First-principles data

With rev-vdW-DF2, we obtain for the band of the antisymmetric C-H stretch of CH2 bonded to two C (mixed with the antisymmetric C-H stretch of CH2 bonded to C and Si; one mode per cell) at the reacting site before the step O-H* + O-Si(nPr)Cl2* → (O)2Si(nPr)Cl* + HCl (earlier: Si(nPr)Cl3 binds at O-H and loses Cl as HCl) on a-SiO₂ with 4.1 surface OH sites per nm² (1.5 nm² cell) (remark: one small patch, and a learned potential made the glass) an average length of the stretching bonds of 1.104 Å.